DFT results

[LAK on r2SCAN geometries] amorphous InGaZnO4 quenched at 3 K/ps, O atom (bonded to 2 In and 1 Zn; 3.35 Å from the defect) at an O vacancy (charge +2; the missing O was bonded to 1 In, 1 Ga and 2 Zn; nearest metals Zn at 2.2 Å, In at 2.5 Å, Ga at 2.7 Å, Zn at 3.0 Å and In at 3.5 Å) (remark: such values missed their lab check; a learned potential made the glass; includes a lasting rearrangement of the glass): quadrupole coupling C_Q of ¹⁷O = 6.04 MHz